Calculated properties

r2SCAN run on an As vacancy with added H near the interface of Al2O3 on As-terminated GaAs(001), 0.7 Å into the GaAs from interface 1, the upper As-terminated (001) face of GaAs against Al2O3 (remark: one site in one model; the defect moves or rebonds away from this site; includes a wider rearrangement of the stack; its depth differs with its charge; not checked against measurements) finished: dissociation energy for release of a free H atom, defect charge q = +1 in both initial and final states = 2.21 eV, dissociation energy for release of a free H atom, defect charge q = 0 in both initial and final states = 3.28 eV, E_bind(H) (relative to the isolated atom, εF at the VBM of GaAs, positive if exothermic) = 3.28 eV
HSE06 run on Sn on Ga's site with added H near the interface of amorphous SiO2 on β-Ga2O3(-201), 2.6 Å into the β-Ga2O3 from interface 1 (remark: one site in one model; its depth differs with its charge; not checked against measurements) finished: dissociation energy for release of a free H atom, defect charge q = +1 in both initial and final states = 1.32 eV
r2SCAN run on F on N's site with added H near the interface of Al2O3 on GaN(0001), 4.7 Å inside GaN from interface 1, Al2O3/GaN on the (0001) Ga face (remark: one site in one model; not checked against measurements) finished: dissociation energy for release of a free H atom, defect charge q = +1 in both initial and final states = 2.75 eV, Eb vs. free H atom (EF = Ev + Eg/2 in GaN, > 0 if bound) = 1.77 eV, energy released on binding a free H atom with the Fermi level at the bottom of the GaN conduction band = 2.23 eV
r2SCAN run on V_O + H near the interface of a-SiO2 on a-InGaZnO4, distance from interface 1 into the amorphous InGaZnO4: 6.4 Å (remark: one site in one model; the defect moves or rebonds away from this site; a lower structure may be missing; the passivant doesn't stay bonded at the defect; includes a wider rearrangement of the stack; an unsure charge correction; its depth differs with its charge; not checked against measurements) finished: dissociation energy for release of a free H atom, EF = E_VBM of a-InGaZnO4 = 4.33 eV, energy gain on capture of a free H atom (positive if bound), Fermi level at the centre of the a-InGaZnO4 gap = 3.57 eV, binding energy with respect to atomic H (positive = exothermic binding) at EF = EC of amorphous InGaZnO4 = 2.82 eV
HSE06+D3(BJ) run on an O vacancy with added H near the interface of amorphous Al2O3 on monolayer WSe2, 1.7 Å into the amorphous Al2O3 from interface 1 (remark: one site in one model; not checked against measurements) finished: dissociation energy for release of a free H atom, defect charge q = +1 in both initial and final states = 3.74 eV, atomic H binding energy (positive if bound), EF at mid-gap of single-layer WSe2 = 2.78 eV, atomic H binding energy (positive if bound), EF at the CBM of single-layer WSe2 = 1.91 eV
HISS run on C on O's site with added H near the interface of amorphous HfO2 on amorphous In2O3, 2.3 Å into the amorphous In2O3 from interface 1 (remark: one site in one model; includes a wider rearrangement of the stack; not checked against measurements) finished: dissociation energy for release of a free H atom, defect charge q = +4 in both initial and final states = 1.81 eV
HISS run on V_O + H near the interface of a-HfO2 on a-SiO2, distance from interface 1 into the amorphous SiO2: 5.5 Å (remark: one site in one model; the passivant doesn't stay bonded at the defect; not checked against measurements) finished: dissociation energy for release of a free H atom, defect charge q = +2 in both initial and final states = 0.94 eV, dissociation energy for release of a free H atom, EF = E_VBM of a-HfO2 = 3.75 eV
HSE06 run on C on Si's site with added H near the interface of SiO2 on the polar faces of 4H-SiC, 6.4 Å into the 4H-SiC from interface 2, the C face, (000-1), of 4H-SiC against SiO2 (remark: one site in one model; the passivant doesn't stay bonded at the defect; not checked against measurements) finished: dissociation energy for release of a free H atom, defect charge q = 0 in both initial and final states = 1.58 eV, E_bind relative to an isolated H atom (Fermi energy at the 4H-SiC VBM, positive for exothermic binding) = 3.09 eV, hydrogen binding energy referenced to the isolated atom (Fermi energy at the center of the 4H-SiC bandgap, positive if favorable) = 1.58 eV
HISS run on C substituting for O, with H added, near the a-HfO2/a-InGaZnO4 interface, distance from interface 1 into the amorphous InGaZnO4: 3.1 Å (remark: one site in one model; includes a wider rearrangement of the stack; its depth differs with its charge; not checked against measurements) finished: dissociation energy for release of a free H atom, defect charge q = +2 in both initial and final states = 1.29 eV, dissociation energy for release of a free H atom, defect charge q = +1 in both initial and final states = 4.17 eV, dissociation energy for release of a free H atom, defect charge q = 0 in both initial and final states = 2.87 eV
r2SCAN run on C substituting for O, with H added, near the a-HfO2/a-InGa3Zn2O8 interface, distance from interface 1 into the amorphous HfO2: 0.1 Å (remark: one site in one model; includes a wider rearrangement of the stack; its depth differs with its charge; not checked against measurements) finished: dissociation energy for release of a free H atom, defect charge q = +4 in both initial and final states = 1.93 eV, dissociation energy for release of a free H atom, defect charge q = +2 in both initial and final states = 2.56 eV, dissociation energy for release of a free H atom, defect charge q = +1 in both initial and final states = 3.62 eV
r2SCAN run on complex of hydrogen with silicon-site phosphorus close to where SiO2 meets (001)-oriented Si, z = 7.8 Å into Si, with z = 0 at interface 1 (remark: one site in one model; not checked against measurements) finished: dissociation energy for release of a free H atom, defect charge q = +1 in both initial and final states = 0.85 eV
HISS run on an O vacancy with added H near the interface of amorphous Al2O3 on amorphous SiO2, 2.1 Å into the amorphous Al2O3 from interface 1 (remark: one site in one model; not checked against measurements) finished: dissociation energy for release of a free H atom, defect charge q = +1 in both initial and final states = 3.83 eV, dissociation energy for release of a free H atom, defect charge q = 0 in both initial and final states = 2.33 eV
HSE06 run on an O vacancy with added H near the interface of Al2O3 on As-terminated In0.5Ga0.5As(001), 1.8 Å into the amorphous Al2O3 from interface 1, the upper As-terminated (001) face of In0.5Ga0.5As against Al2O3 (remark: one site in one model; not checked against measurements) finished: dissociation energy for release of a free H atom, defect charge q = 0 in both initial and final states = 2.36 eV, dissociation energy for release of a free H atom, defect charge q = -1 in both initial and final states = 3.20 eV, E_bind(H) (relative to the isolated atom, εF at the VBM of In0.5Ga0.5As, positive if exothermic) = 3.02 eV, Eb vs. free H atom (EF = Ev + Eg/2 in In0.5Ga0.5As, > 0 if bound) = 2.76 eV, energy released on binding a free H atom with the Fermi level at the bottom of the In0.5Ga0.5As conduction band = 2.50 eV
r2SCAN run on V_Al + H near the interface of a-Al2O3 on a-InGaZnO4, distance from interface 1 into the amorphous Al2O3: 1.8 Å (remark: one site in one model; not checked against measurements) finished: dissociation energy for release of a free H atom, defect charge q = -1 in both initial and final states = 5.15 eV
HISS run on V_N–H complex near the SiO2/polar GaN interface, 1.3 Å inside GaN from interface 1, SiO2/GaN on the (0001) Ga face (remark: one site in one model; the defect moves or rebonds away from this site; includes a wider rearrangement of the stack; an unsure charge correction; the passivant doesn't stay bonded at the defect; its depth differs with its charge; not checked against measurements) finished: E_bind(H) (relative to the isolated atom, εF at the VBM of GaN, positive if exothermic) = 3.58 eV